[Cu(C3H4N2)(H2O)2]⁺(aq), distorted T-shaped, singlet, ligand bound by 1 ring N, protonated at ring N; ligand, in any protonation state: imidazole / ωB97M-V/SMD//B3LYP-D4 with no outer waters / Wiberg bond order from Cu to the ligand's ring N: 0.28 / lowest Wiberg bond order from Cu to water: 0.06 / highest Wiberg bond order from Cu to water: 0.17